Within MS0, Co3Ni3In2 (Fmmm) (remark: doubtful: it includes the strain energy of another functional's geometry) is found to have an energy of mixing from Ni3In and Co3In in the Pm-3m structure of 22.25 meV/atom.